r2SCAN+rVV10 on rev-vdW-DF2 geometries run on pristine (111) facet of Ir, ordered monolayer of the sulfonic acid C18H38O3S (R-SO3H → RSO3* + ½ H2, R = octadecyl), 5.24 molecules per nm², 1 per cell (remark: this kind of calculation missed its lab check; such changes were mostly too negative) finished: change in work function on coating = -3.48 eV
r2SCAN+rVV10 on rev-vdW-DF2 geometries run on bare (100) surface of TiN, ordered monolayer of the alcohol C18H38O (R-OH → RO* + ½ H2, R = octadecyl), 3.2 molecules per nm², 2 per cell (remark: this kind of calculation missed its lab check; such changes were mostly too negative) finished: change in work function on coating = 0.36 eV